DFT results

| Formula | Symmetry | System | Method | Density of states within about 0.4 eV of the Fermi level [states/eV per atom] |
|---|---|---|---|---|
| Sr6RhGa2 | P31m | - | DFT-r2SCAN | 0.681 |
| Al6Pt4Ca | P-6m2 | - | DFT-PBEsol | 0.377 |
| Mo2Ga2C | P63/mmc | Al substituting for Mo, 8.33% Al | DFT-r2SCAN | 0.387 |
| Ti2ZrN | Cmmm | - | r2SCAN+D3(BJ)-ATM+SOC | 0.551 |